Computed values

Compound  Symmetry  Case  Functional  Remark  Result
m-HfO$_2$  -  substitutional C impurity at the O site, on the O site with 3 Hf neighbours at a mean 2.08 Å, net spin 1 μB at charge +5 and 0 μB at charge +4  DD-r²SCAN  it has rearranged away from the named sites; one charge is never the lowest (negative U); the host also self-traps holes; such values missed their lab check  vertical optical ionization energy, hole to the valence band, initial charge state +5 4.96 eV
monoclinic InGaZnO$_4$  P2/m, #10  substitutional Os impurity at the Ga site, with its cations ordered, net spin 2 μB at charge +1 and 3 μB at charge 0  HSE06  a lower electronic state was found; such energies were too low in their lab check  vertical photoionization energy for electron emission from charge state 0 1.48 eV; vertical emission energy for radiative hole capture at charge state 0 1.54 eV